Q: What does HISS give for missing O atom near the interface of amorphous Al$_2$O$_3$ with amorphous SiO$_2$ (distance to interface 1 = 4.7 Å, in a-SiO$_2$, Si coordination number 2) (remark: one site in one model; shallow levels aren't counted)?
A: The stable charge with the Fermi level at the VBM of amorphous Al2O3 is 2 e and the stable charge with the Fermi level at the CBM of amorphous Al2O3 is 0.00 e.